Task: estimate the DD-RSH-CAM result for B at an interstitial site in rhombohedral AlF3.
Answer: nearest-neighbour B–F distance, charge state +3 1.31 Å, nearest-neighbour B–F distance, charge state +1 1.42 Å, nearest-neighbour B–F distance, charge state 0 1.27 Å, nearest-neighbour B–F distance, charge state -1 1.35 Å and nearest-neighbour B–F distance, charge state -3 1.51 Å